DFT results

- InGaZnO4 in the amorphous phase, In atom (with a share of the trapped electrons; neighbours O at 2.12, 2.16, 2.29 and 2.34 Å; nearest metal In at 2.75 Å; 3.36 Å from the defect) at interstitial H (charge -1; as a hydroxyl; nearest metals Zn at 2.4 Å, Ga at 2.4 Å, Zn at 2.5 Å, In at 2.7 Å and In at 2.8 Å): r²SCAN (remark: not checked against measurements; a learned potential made the glass; metals trap two of the electrons, and in HSE06 such forms are almost never as stable as charge +1; without the cell's charged background, about 0.2 eV higher per unit of positive charge; with the core hole its sign may differ) initial-state In 1s binding-energy shift (relative to its element's mean in the defect-free film) 0.11 eV, initial-state In 1s binding-energy shift (relative to the same atom without the defect) 0.29 eV
- gas-phase ion-pair formation e⁻ + Sn(iPr) → Sn⁻ + iPr⁺ + e⁻: B2GP-PLYP-D3(BJ)//ωB97X-D3(BJ) (remark: not checked against measurements) thermochemical threshold energy at 0 K 8.10 eV
- Si0.5Ge0.5(100)-(2×1), with one H on each dimer atom, etch step (*Ge)(*Si)SiF2 + HF(g) → (*Ge)SiF3 + *SiH (HF breaking the Si-Si back bond; once the site has reacted with 1 HF), at the Si that starts bonded to F at 1.60, F at 1.61, Si at 2.35 and Ge at 2.39 Å, whose 2.35 Å bond breaks, 1.22 nm² cell: HSE06-D3(BJ)//r2SCAN+rVV10 with a CCSD(T) cluster correction (remark: r2SCAN+rVV10 missed its lab check on barriers; one random arrangement of the alloy) activation barrier (from the adsorbed state) 1.87 eV, transition-state energy (relative to the separated reactants) 1.64 eV, reverse barrier 2.93 eV
- gas-phase reaction Se(NEt2)2 + H2O → Se(NEt2)(OH) + HNEt2: transition-state theory on ωB97M(2)//PBE0-D3(BJ) (remark: not checked against measurements; the barrier from the reactants' complex may be much higher) log10 of the rate per molecule in s⁻¹ under 100 Pa of the co-reactant (200 °C) -11.8, log10 of the rate per molecule in s⁻¹ under 100 Pa of the co-reactant (300 °C) -9.4, log10 of the rate per molecule in s⁻¹ under 100 Pa of the co-reactant (400 °C) -7.6
- cubic Ta [Im-3m], jump of one solute V atom into a neighboring Ta vacancy, jump vector (0.5, 0.5, 0.5) in fractional coordinates, jump length 2.86 Å: r2SCAN + a wind-force scattering model (remark: this method missed its lab check; not relaxed in its magnetic state; its sign is often wrong in transition metals) electron-wind coefficient K, the wind's effective charge times the resistivity (negative if pushed along the electron flow) (current along the jump) 105 μΩ cm
- Al grown pseudomorphically on Ta(100), 1 ML: r2SCAN+rVV10 work function 3.84 eV, shortest distance from the first layer to substrate Ta 2.73 Å, Bader charge per atom of the first layer 0.08 e, magnitude of the top layer's Hirshfeld spin moment per atom 0.00 μB
- a stack of amorphous HfO2 between W(110) electrodes, interface 1: LAK (remark: one small model of the interface; the same calculation in HSE06 failed its lab check) electron barrier from the Fermi level to the oxide's CBM 1.29 eV
- short-circuited Mo(110)/ZrO2(001)/Mo(110) capacitor with a monoclinic (P21/c) film, 8 cation planes thick, clamped to the polar phase's lattice, twofold axis a along the polar phase's long axis, bcc Mo strained to fit the film, abrupt single-domain model, at the wider of its two interfaces: r2SCAN+rVV10 (remark: not checked against measurements; the film reconstructed here) areal density of contacts from the film's O to the electrode's Mo 12.5 per nm², shortest length of contacts from the film's O to the electrode's Mo 2.07 Å, mean length of contacts from the film's O to the electrode's Mo 2.19 Å, areal density of contacts from the film's Zr to the electrode's Mo 22.5 per nm², shortest length of contacts from the film's Zr to the electrode's Mo 2.82 Å, mean length of contacts from the film's Zr to the electrode's Mo 3.30 Å
- amorphous Si3N4 surface with 4.3 NH2 nm⁻² and 4.3 NH nm⁻², reaction N-H* + MoCl5 → N-MoCl4* + HCl at a full inhibitor layer of methanesulfonic acid (bound by MeSO3H + NH2* → CH3SO3* + NH3; 3.4 per nm²), supercell area 1.16 nm², p_gas = 10 Pa: transition-state theory on optB88-vdW//r2SCAN+rVV10 (remark: not checked against measurements; an unconfirmed saddle; its edge-sharing tetrahedra may be unusually reactive; one patch of a glass that a learned potential made; the slab has a lower form; with estimated vibrations) log10 of the net rate per site in s⁻¹, ignoring competing reactions (250 °C) -14.5, log10 of the net rate per site in s⁻¹, ignoring competing reactions (400 °C) -11.7, log10 of the net rate per site in s⁻¹, ignoring competing reactions (550 °C) -9.9
- bare Mo(110) surface, Cl atom (bonded to Mo) of intact adsorbed MoCl5, at a coverage of 0.89/nm²: r2SCAN ΔSCF on r2SCAN+rVV10 geometries (remark: not checked against measurements; may be in another magnetic state; at best metastable, as a reacted form is lower; a charge-transfer final state, so the main line may lie higher) core-level Cl 2p3/2 binding-energy shift (relative to Cl bonded to H in gaseous HCl, after adding the adsorbate-free surface's work function) -5.80 eV, final-state (screening) part of the Cl 2p3/2 shift (relative to Cl bonded to H in gaseous HCl, after adding the adsorbate-free surface's work function) -3.86 eV
- O at a subsurface interstitial site of Cu(110), O areal density 1.8 nm⁻², energetically preferred site between 2.15 and 4.3 Å deep: rev-vdW-DF2 (remark: this method missed its lab check on pure metals) absorption energy (O taken from gaseous H2O minus H2, negative if exothermic) 2.41 eV, energy relative to O on the surface 1.76 eV
- amorphous In-Ga-Zn oxide (In:Ga:Zn = 4:2:3), O atom (bonded to 2 In and 2 Zn; 2.95 Å from the defect) at an O vacancy (charge 0; the missing O was bonded to 3 In and 1 Zn; nearest metals In at 1.7 Å, In at 2.1 Å, Zn at 2.4 Å, In at 2.7 Å and Zn at 3.1 Å): HSE06 on r2SCAN geometries (remark: such values missed their lab check; a learned potential made the glass; it may ionize in a larger cell) quadrupole coupling C_Q of ¹⁷O -3.63 MHz
- amorphous Al2O3 with 7.2 OH per nm², Si atom (in SiH2; bonded to 2 H, and to O and Al of the surface) of reacted SiH2 (turned into H3OSi (with OH from the slab, on Al)), coverage 0.90 per nm²: HSE06 ΔSCF on r2SCAN+rVV10 geometries (remark: its lab check passed, but had no case like this; one small patch, and a learned potential made the glass; the surface is metastable, as it has a lower form; other products may be lower) core-level Si 2p3/2 binding energy (from the vacuum level of the adsorbate-free surface, calibrated to one measured line) 105.51 eV
- α-cristobalite SiO2(101) with 4.9 single silanols per nm², etch step (*CH2)(*O)2SiF + HF(g) + H2O(g) → (*O)2SiF2 + *CH3 + H2O(g) (HF breaking the Si-C back bond, with H2O as the proton's relay; CH2 in place of one of the site's O neighbours), 1.63 nm² cell: transition-state theory on ωB97M-V//r2SCAN+rVV10 (remark: r2SCAN+rVV10 missed its lab check on barriers) log10 of the rate constant of crossing the barrier in s⁻¹ (from the adsorbed state, 25 °C) -26.4, log10 of the rate constant of crossing the barrier in s⁻¹ (from the adsorbed state, 250 °C) -10.1, log10 of the rate constant of crossing the barrier in s⁻¹ (from the adsorbed state, 600 °C) -1.4
- gaseous BH2(OH2)⁻, singlet, in loosely held pieces, anion of: aquadihydridoboron: ωB97X-D3(BJ) Hirshfeld charge on the B atom -0.04 e
- polar orthorhombic Hf0.5Zr0.5O2 (space group 29) with cation-site Ca at 3.12% and compensating O vacancies on 1.56% of the O sublattice, (001) film with εxx = εyy = -2% in the film plane, one Zr16Hf15CaO63 SQS supercell, all polar units switched together via the tetragonal phase: GGA-PBEsol (remark: not checked against measurements) switching barrier 47.5 meV per formula unit, energy of the reversed state relative to the start, with the dopants left in place 19.7 meV per formula unit, spontaneous polarization (half the charge switched along c) 55.0 μC/cm²
- aqueous oxidation of the Si-Si bond of Si(OSiH3)3-SiH3 (a cluster model of silicon under its native oxide) by HO2⁻, 3 extra explicit H2O, [etchant] = 1 M, multistep oxidation pathway: ωB97M-V/SMD//B3LYP-D4 (remark: this method missed its lab check; no saddle was found, so a constrained structure stands in for it) electronic energy of the first transition state relative to the separated reactants (Si-O forms) -26.3 kJ/mol
- gas-phase reaction AlEt3 + H2O → AlEt2(OH) + C2H6: PBE0-D3(BJ) (remark: not checked against measurements) reaction enthalpy at 298 K -145.5 kJ/mol, reaction entropy at 298 K and 1 bar 4 J/(mol K)
- 4H-SiC [P63mc], interstitial Si, 4H polytype, charge -1, spin 1/2, about C1 symmetry, nucleus: Si with 4 C at 1.79 to 1.89 Å, 2.82 Å from the atom with the most spin: r2SCAN on HSE06 geometries (remark: this charge is never the stable one; the isotropic part lacks core polarization) isotropic ²⁹Si hyperfine coupling a -19.1 MHz, axial ²⁹Si hyperfine coupling b (A∥ = a + 2b) -2.02 MHz
- hydroxylated monoclinic HfO2(-111) surface (2.3 terminal OH/nm², 2.3 bridging OH/nm²), N atom (in C9H17HfN2; bonded to 2 C and Hf, and to Hf of the surface; one of 2 alike) of the adsorbed product of the step O-H* + HfCp(NMe2)3 → O-Hf(C5H5)(NMe2)2* + HNMe2, at a coverage of 0.76/nm²: HSE06 ΔSCF on r2SCAN+rVV10 geometries (remark: not checked against measurements; the product may have lower forms) core-level N 1s binding-energy shift (relative to N bonded to 2 C and Hf in gaseous HfCp(NMe2)3) 0.18 eV
- Cl on O's site in amorphous In-Zn oxide (In:Zn = 5:1), Fermi level at the conduction band minimum, against ½Cl2 and ½O2: HISS (remark: a learned potential made the glass; not checked against measurements; the sites that gave a value needn't be typical; some sites trap no further electrons; some of its traps are shallow in r2SCAN, and may ionise in a larger cell) standard deviation over sites of the formation energy (charge -1) 0.73 eV
- gas-phase dissociative electron attachment e⁻ + RhMe(CO) → Rh(CO) + CH3⁻: PBE0-D3(BJ)//ωB97X-D3(BJ) (remark: not checked against measurements) thermochemical threshold energy at 0 K 2.34 eV
- pristine W(110), tetrakis(ethylmethylamido)hafnium adsorbed, supercell area 1.13 nm², p_gas = 10 Pa: transition-state theory on optB88-vdW//r2SCAN+rVV10 (remark: not checked against measurements; crowded by its periodic images) log10 of the equilibrium fractional coverage by the intact molecule, ignoring reactions (250 °C) 0.0
- L11 AgSbTe2, crystal structure from r2SCAN: PBEsol + Boltzmann transport with a constant mean free path (remark: not checked against measurements; without dispersion, so weakly bound layers or chains may lie too far apart; the lattice has imaginary phonons at 295 K in one or more functionals) transverse orbital magnetoresistance Δρ/ρ (averaged over three axes, with field times mean free path at 100 T nm) 2.9 %, transverse orbital magnetoresistance Δρ/ρ (averaged over three axes, with field times mean free path at 1000 T nm) 150 %, longitudinal orbital magnetoresistance Δρ/ρ (averaged over three axes, with field times mean free path at 100 T nm) 1.6 %, longitudinal orbital magnetoresistance Δρ/ρ (averaged over three axes, with field times mean free path at 1000 T nm) 44 %
- hexagonal InN [P6_3mc], inversion domain boundary of the type IDB* on (10-10), p = 10×10²⁰ cm⁻³: r²SCAN expansion normal to the fault 0.06 Å
- slab model of the monoclinic ZrO2 (011) surface (P21/c, free-standing, 8 cation layers), each surface carrying 4 added H2O per 38 Å²: r2SCAN+rVV10 (remark: not checked against measurements) mean bond length of O bound to 3 cations (at the surface) 2.10 Å, mean Bader charge of O bound to 3 cations (at the surface) -1.31 e, mean bond length of OH bound to 1 cation (at the surface) 2.11 Å, mean Bader charge of OH bound to 1 cation (at the surface) -0.69 e, mean bond length of OH bound to 2 cations (at the surface) 2.13 Å, mean Bader charge of OH bound to 2 cations (at the surface) -0.68 e
- gas-phase dissociative electron attachment e⁻ + Mg(OH)(OMe) → Mg(OMe) + OH⁻: B2GP-PLYP-D3(BJ)//ωB97X-D3(BJ) (remark: not checked against measurements) thermochemical threshold energy at 0 K 2.86 eV
- Fe single atom on pristine 2D hexagonal bilayer SiO2, free-standing, transition state for permeation through the layer: r2SCAN+rVV10 distance from the sheet's mid-plane 2.13 Å, Bader charge of Fe 0.26 e, Hirshfeld moment of Fe 3.55 μB, net spin moment 4 μB, shortest Fe-O distance 2.48 Å, shortest Fe-Si distance 2.98 Å
- FeCl2 surface with (10-14) orientation, reaction Fe(acac)2* → Fe vacancy + Fe(acac)2(g) at a top Fe atom (originally bonded to 5 Cl), 1.50 nm^2 surface supercell: r2SCAN+rVV10 (remark: not checked against measurements; includes a rearrangement of the surface; the vacancy's form may be peculiar to r2SCAN+rVV10) desorption energy of the etch product 1.71 eV
- hexagonal Zr [P6_3/mmc], basal ⟨a⟩ edge dislocation, b = 1/3⟨11-20⟩, ξ ∥ ⟨1-100⟩, gliding on (0001), dipole configuration under periodic boundary conditions, core spacing 27 Å: GGA-PBEsol (remark: not checked against measurements) lowest change in an atom's Voronoi volume from the bulk (at the core) -4.2 %, highest change in an atom's Voronoi volume from the bulk (at the core) 6.4 %, width holding 25% to 75% of the edge component's slip 10.2 Å
- tetragonal Mo5Si3 [I4/mcm], vacancy on the Mo sublattice (V_Mo), Mo(16k): RPBE + defect scattering theory (remark: not checked against measurements) residual resistivity in the dilute limit (averaged over directions) 49.5 μΩ cm per at.%
- amorphous mixed oxide of indium, gallium and zinc in the atomic proportions 1:3:2, O atom (bonded to 2 Ga and 2 Zn; 3.55 Å from the defect) at interstitial H (charge +1; as a hydroxyl; nearest metals Zn at 2.4 Å, Zn at 2.5 Å, Ga at 2.6 Å, Zn at 2.7 Å and In at 2.7 Å): HSE06 on r2SCAN geometries (remark: such values missed their lab check; a learned potential made the glass) quadrupole coupling C_Q of ¹⁷O -2.15 MHz